Simulation summary

Al(CH3)ClI adsorbed on Al-terminated D023-ZrAl3(110) by RPBE//rev-vdW-DF2 (remark: the same calculation in rev-vdW-DF2 missed its lab check on binding energies; some starts fell apart, so it may be short-lived) => free energy of adsorption with harmonic vibrational contributions at 200 °C and 10 Pa 0.23 eV, free energy of adsorption with harmonic vibrational contributions at 300 °C and 10 Pa 0.50 eV, free energy of adsorption with harmonic vibrational contributions at 400 °C and 10 Pa 0.77 eV
CH$_{3}$CH(CH$_{3}$)NCCH$_{2}$ on Al/Cu-terminated η2-CuAl(001) (axis setting b < c < a) by RPBE//rev-vdW-DF2 (remark: the same calculation in rev-vdW-DF2 missed its lab check on binding energies) => free energy of adsorption with harmonic vibrational contributions at 200 °C and 10 Pa 0.00 eV, free energy of adsorption with harmonic vibrational contributions at 300 °C and 10 Pa 0.31 eV, free energy of adsorption with harmonic vibrational contributions at 400 °C and 10 Pa 0.61 eV
AlH2F adsorbed on Al-terminated NiAl(100) by optB88-vdW//rev-vdW-DF2 (remark: the same calculation in rev-vdW-DF2 missed its lab check on binding energies) => free energy of adsorption with harmonic vibrational contributions at 200 °C and 10 Pa -1.29 eV, free energy of adsorption with harmonic vibrational contributions at 300 °C and 10 Pa -1.04 eV, free energy of adsorption with harmonic vibrational contributions at 400 °C and 10 Pa -0.79 eV
Al(CH3CH(CH2)CH3)3 adsorbed on Al/Cu-terminated θ-CuAl2(101) by rev-vdW-DF2 (remark: this method missed its lab check on binding energies; some starts fell apart, so it may be short-lived) => free energy of adsorption with harmonic vibrational contributions at 200 °C and 10 Pa 0.24 eV, free energy of adsorption with harmonic vibrational contributions at 300 °C and 10 Pa 0.52 eV, free energy of adsorption with harmonic vibrational contributions at 400 °C and 10 Pa 0.80 eV
cyclo[C(CH$_{2}$CH$_{3}$)(SiI$_{3}$)CHCHCHCH] adsorbate on Ni/Si-terminated NiSi(010), Miller indices for b < a < c by rev-vdW-DF2 (remark: this method missed its lab check on binding energies) => free energy of adsorption with harmonic vibrational contributions at 200 °C and 10 Pa -0.52 eV, free energy of adsorption with harmonic vibrational contributions at 300 °C and 10 Pa -0.18 eV, free energy of adsorption with harmonic vibrational contributions at 400 °C and 10 Pa 0.16 eV
W(C$_{6}$H$_{6}$)$_{2}$ on the (110) surface of tungsten by optB88-vdW//rev-vdW-DF2 (remark: the same calculation in rev-vdW-DF2 missed its lab check on binding energies) => free energy of adsorption with harmonic vibrational contributions at 300 °C and 10 Pa -0.30 eV, free energy of adsorption with harmonic vibrational contributions at 400 °C and 10 Pa -0.05 eV
Al[CH3C(NCH3)2](CH$_{3}$)$_{2}$ on Cu(111), Me-amd: N,N'-dimethylacetamidinate by r2SCAN+rVV10//rev-vdW-DF2 (remark: the same calculation in rev-vdW-DF2 missed its lab check on binding energies) => free energy of adsorption with harmonic vibrational contributions at 200 °C and 10 Pa 0.20 eV
HCN on the (100) surface of iridium by RPBE//rev-vdW-DF2 (remark: the same calculation in rev-vdW-DF2 missed its lab check on binding energies) => free energy of adsorption with harmonic vibrational contributions at 200 °C and 10 Pa -0.21 eV, free energy of adsorption with harmonic vibrational contributions at 300 °C and 10 Pa 0.05 eV, free energy of adsorption with harmonic vibrational contributions at 400 °C and 10 Pa 0.31 eV